First-principles data

DFT-r2SCAN run on amorphous InGaZnO4 (cooled at 3 K/ps), O atom (neighbours Zn at 1.87 Å (which has 4 O), Ga at 1.93 Å (5 O), In at 2.09 Å (5 O)), defect-free, quenched sample 5 (remark: not checked against measurements; a learned potential made the glass) finished: initial-state O 1s core-level binding energy shift relative to the O average in the defect-free film = -0.27 eV